SevenNet-l3i5 (machine-learned potential) run on strontium hafnium tin oxide Sr2HfSnO6 (P4/mmm) finished: E_form = -2.78 eV/atom
DFT (LDA) run on sodium lanthanum zirconium oxide NaLaZr2O6 (Pmma), Pmma ordering, 67% unlike pairs (remark: doubtful: it includes the strain energy of another functional's geometry) finished: E_form = -3.53 eV/atom
DFT (LDA) run on hafnium niobium carbide Hf3Nb3C4 (P3m1) finished: E_form = -0.58 eV/atom
r2SCAN+D3(BJ) run on cadmium aluminum tin oxide CdAl2SnO6 (P-3m1) finished: E_form = -2.30 eV/atom
PBEsol+D3(BJ) run on HgNO3 (R3m) (remark: doubtful: it includes the strain energy of another functional's geometry) finished: E_form = -0.27 eV/atom
DFT-PBE run on titanium molybdenum nitride TiMoN2 (P3m1) finished: E_form = -0.80 eV/atom
MACE-MPA-0 (machine-learned potential) run on KInClBr (P4mm) finished: E_form = -1.36 eV/atom
SevenNet-l3i5+D3(BJ) (machine-learned potential) run on ordered Ge0.5Si2.5N4 (R-3m) finished: E_form = -0.96 eV/atom
MACE-MPA-0+D3(BJ) (machine-learned potential) run on barium strontium zirconium oxide BaSrZr2O6 (R3m) finished: E_form = -3.45 eV/atom
DFT-r2SCAN run on CoNi intermetallic (P2/m) (remark: doubtful: it includes the strain energy of another functional's geometry) finished: E_form = 0.00 eV/atom
PBE+D3(BJ) run on tantalum tungsten molybdenum sulfide TaWMo2S8 (Pmm2) finished: E_form = -1.03 eV/atom
PBE+U run on CsCrAs2O7 (P-1) finished: E_form = -1.97 eV/atom
DFT-PBEsol run on MgTiO3 (P4mm) finished: E_form = -2.80 eV/atom; vs expt.: MgTiO3 (geikielite, rhombohedral, R-3): formation enthalpy -1573 kJ/mol (298 K)
PET-OMat-S (machine-learned potential) run on ordered Hf0.5Zr0.5N (Fdd2) finished: E_form = -1.77 eV/atom
MACE-MPA-0+D3(BJ) (machine-learned potential) run on CdZnNb2S7 (C2) finished: E_form = -0.64 eV/atom
DFT-PBEsol run on cobalt niobium zirconium silicide Co4NbZrSi4 (C2/m) finished: E_form = -0.76 eV/atom
PET-OMAD-S (machine-learned potential) run on LiPdAl2 intermetallic (Fm-3m) finished: E_form = -0.64 eV/atom
DFT-PBE run on niobium tungsten vanadium oxide Nb2WVO8 (C2/m) (remark: not the ground state) finished: E_form = -2.31 eV/atom
r2SCAN+rVV10 run on Pb2Si3C3Sn2 (R3m) finished: E_form = 0.34 eV/atom
DFT-PBEsol run on MnCo2 intermetallic (Fd-3m) finished: E_form = 0.14 eV/atom
revPBE run on WSeTe (P-6m2) (remark: doubtful: it includes the strain energy of another functional's geometry) finished: E_form = -0.24 eV/atom
r2SCAN+SOC run on ε-TaN (P-62m) finished: E_form = -1.35 eV/atom; vs expt.: TaN (phase not stated): formation enthalpy -243.3 kJ/mol (298 K)
DFT-PBEsol run on silver sodium nitride AgNa2N (P4/mmm) finished: E_form = 0.21 eV/atom
r2SCAN+rVV10 run on rhenium vanadium sulfide ReVS4 (P-3m1) (remark: doubtful: it includes the strain energy of another functional's geometry) finished: E_form = -0.74 eV/atom